DFT results

Within r²SCAN, CaBi2Ta2O9 (Cmc21) is found to have a NLO coefficient d_powder of 2.89 pm/V, a largest second-harmonic generation d coefficient for all-parallel polarisations of 5.36 pm/V and a Miller's delta of 0.039 pm/V.

Within r²SCAN, c-boron nitride is found to have a NLO coefficient d_powder of 2.09 pm/V, a largest second-harmonic generation d coefficient for all-parallel polarisations of 2.85 pm/V, a refractive index of 2.111 and a Miller's delta of 0.051 pm/V. In the lab, it shows a refractive index of 2.12 (cubic).

Within r²SCAN, CaLaMgNbO6 (#8) is found to have a NLO coefficient d_powder of 2.37 pm/V, a largest second-harmonic generation d coefficient for all-parallel polarisations of 3.80 pm/V and a Miller's delta of 0.062 pm/V.

Within r²SCAN, wurtzite lithium chloride is found to have a NLO coefficient d_powder of 0.22 pm/V, a largest second-harmonic generation d coefficient for all-parallel polarisations of 0.52 pm/V and a Miller's delta of 0.080 pm/V.

Within r²SCAN, MgZn4Se5 (#156) is found to have a NLO coefficient d_powder of 8.63 pm/V, a largest second-harmonic generation d coefficient for all-parallel polarisations of 15.8 pm/V and a Miller's delta of 0.075 pm/V.

Within r²SCAN, BeSnAsP (#9) is found to have a NLO coefficient d_powder of 31.6 pm/V, a largest second-harmonic generation d coefficient for all-parallel polarisations of 52.1 pm/V and a Miller's delta of 0.035 pm/V.

Within r²SCAN, P2TeS6 (#146) is found to have a NLO coefficient d_powder of 30.2 pm/V, a largest second-harmonic generation d coefficient for all-parallel polarisations of 41.5 pm/V and a Miller's delta of 0.096 pm/V.

Within r²SCAN, Ca3Al3SbSi2O14 (P321) is found to have a NLO coefficient d_powder of 0.65 pm/V, a largest second-harmonic generation d coefficient for all-parallel polarisations of 0.93 pm/V and a Miller's delta of 0.086 pm/V.

CuAlGeS4 (#82) was studied in r²SCAN, where its NLO coefficient d_powder equals 14.0 pm/V, its largest second-harmonic generation d coefficient for all-parallel polarisations equals 19.1 pm/V and its Miller's delta equals 0.083 pm/V.

CsPb(CO3)F (cesium lead fluorocarbonate) (#187) was studied in r²SCAN, where its NLO coefficient d_powder equals 5.56 pm/V, its largest second-harmonic generation d coefficient for all-parallel polarisations equals 8.06 pm/V and its Miller's delta equals 0.554 pm/V.

Within r²SCAN, Ag3PO4 (R3c) is found to have a NLO coefficient d_powder of 1.92 pm/V, a largest second-harmonic generation d coefficient for all-parallel polarisations of 4.05 pm/V and a Miller's delta of 0.059 pm/V.

Ge2O3(SO4) (#31) was studied in r²SCAN, where its NLO coefficient d_powder equals 0.78 pm/V, its largest second-harmonic generation d coefficient for all-parallel polarisations equals 1.13 pm/V and its Miller's delta equals 0.199 pm/V.

Within r²SCAN, SnO (stannous oxide) (#29) is found to have a NLO coefficient d_powder of 4.33 pm/V, a largest second-harmonic generation d coefficient for all-parallel polarisations of 10.4 pm/V and a Miller's delta of 0.031 pm/V.

Zr2TiNi4Sb4 (#121) was studied in r²SCAN, where its NLO coefficient d_powder equals 92.0 pm/V, its largest second-harmonic generation d coefficient for all-parallel polarisations equals 126 pm/V and its Miller's delta equals 0.016 pm/V.

Mg3HgS4 (#31) was studied in r²SCAN, where its NLO coefficient d_powder equals 4.45 pm/V, its largest second-harmonic generation d coefficient for all-parallel polarisations equals 8.48 pm/V and its Miller's delta equals 0.102 pm/V.

BiGaO2S (#99) was studied in r²SCAN, where its NLO coefficient d_powder equals 15.1 pm/V, its largest second-harmonic generation d coefficient for all-parallel polarisations equals 17.4 pm/V and its Miller's delta equals 0.094 pm/V.